Calculated properties

| compound | space group | case | theory | DOS within ~0.2 eV of E_F [states/eV per atom] | spin polarization ratio near the Fermi energy [%] | largest local spin magnetic moment μ_spin [μB] |
|---|---|---|---|---|---|---|
| orthorhombic Ni3PdPt2Fe2 | Pmm2, #25 | -3% uniaxial strain along [001] | vdW-DF-cx | 0.858 | -57.13 | 3.009 |